## C$_{14}$H$_{14}$Cl$_2$N$_4$Pb (102) in P2/c, top layer H, then H and CH$_2$Cl, from the bulk band edges
r2SCAN+rVV10 results
ionization potential (IP): 5.63 eV

## Sr$_2$BiInSe$_5$ (010) in Cmc2$_1$, top layer Se, then Se, from the bulk band edges
r2SCAN+rVV10 results
ionization potential (IP): 5.96 eV